[r²SCAN] m-ZrO2, niobium–scandium defect pair (NbZr–ScZr), charge 0, atom: O with 1 Nb at 1.88 Å, 1 Sc at 2.17 Å and 1 Zr at 2.22 Å, 1.9 Å from the defect: ground-state partial charge on oxygen from Bader analysis = -1.19 e, Δq_Bader(O) relative to the pristine bulk = 0.11 e
[B3LYP-D4/C-PCM] second transition state in the aqueous cleavage of the Si-O bond of Si(OSiH3)2(CH3)-OSiH3 (a cluster model of a low-k organosilicate) by HF with H3O⁺, 3 further explicit waters, etchant at 1 mol/L, its parts already together, associative path; at this point: H transfer: Si–O(leaving group) distance = 1.853 Å, imaginary frequency magnitude = 459 cm⁻¹
[HSE06-D3(BJ)//r²SCAN+rVV10 with a ωB97M-V cluster correction] Ge(111) whose top-layer Ge atoms each carry one H, etch step I2(g) → I (on its neighbour I) + I (on the site's own Ge), with the surface's Ge-I parted (the first reaction of I2 near the Ge-Ge back bond of (*Ge)GeI3; once the site has reacted with 2 HI), 1.25 nm² cell (remark: not checked against measurements): pre-reaction adsorption energy, negative for a bound state = -0.62 eV
[CCSD(T)//ωB97X-D3(BJ)] vapor-phase ligand metathesis of ScCl3 with GeH4 giving ScHCl2 and GeH3Cl (remark: not checked against measurements): molar reaction enthalpy Δ_rH at T = 298 K = 161.3 kJ mol⁻¹